r²SCAN+rVV10 gives the reaction Ga(CH3)3(g) → Ga(CH3)2* + CH3* (dissociative adsorption) at two atoms of one trimer (bare As and bare As) on (111)B-oriented GaAs with a clean 2×2 surface (lateral cell area of 1.66 nm²) (remark: not checked against measurements) an E_ads before reaction (negative = bound) of -0.55 eV and a reaction energy at the most stable site found, from separated reactants to product of -0.90 eV.

r²SCAN+rVV10 gives Zr-doped wurtzite AlN with Zr on 6.25% of cation sites and charge-compensating vacancies on 2.08% of cation sites ((0001) growth plane, +1% biaxial strain, one quasi-random Al₄₄Zr₃N₄₈ simulation cell, free of domain walls) a clamped-ion piezoelectric constant e33 of -0.37 C/m2, an internal-strain contribution to the piezoelectric constant e33 of 2.61 C/m2 and a clamped-ion component C33 of the elastic tensor of 425 GPa.

r²SCAN+rVV10 on rescaled rev-vdW-DF2 geometries gives a substitutional silver impurity on a host site 0.8 Å below the stepped (101̄5) face of ruthenium (remark: the same calculation in rev-vdW-DF2 missed its lab check on pure metals) an Ag_Ru defect formation energy with chemical potentials from solid Ag and solid Ru of 0.47 eV and an energy of segregation from the corresponding site 3.9 Å deep to this site (negative if favorable) of -1.28 eV.

scalar-relativistic MP2 gives a two-atom system of uncharged Ba and Ir in free space (lowest-energy state found, with respect to the isolated atoms) (remark: not checked against measurements; lacks spin-orbit coupling, which matters here) an interaction energy at a separation of 1.2 Å of 128.9 eV, an interaction energy at a separation of 1.3 Å of 79.34 eV, an interaction energy at a separation of 1.4 Å of 47.92 eV, an interaction energy at a separation of 1.5 Å of 27.80 eV, an interaction energy at a separation of 1.6 Å of 14.89 eV and an interaction energy at a separation of 2.2 Å of -4.374 eV.